Computed values

r2SCAN+rVV10 gives a-Hf0.39Zr0.36La0.25O0.94N0.62 (remark: a learned potential made the glass) a k_min(300 K) in the Cahill-Pohl model of 0.87 W m-1 K-1, a Cahill-Pohl lower limit to the thermal conductivity at high T of 0.96 W m-1 K-1, a longitudinal speed of sound of 4.97 km s⁻¹ and a shear-wave velocity VS of 2.61 km s⁻¹.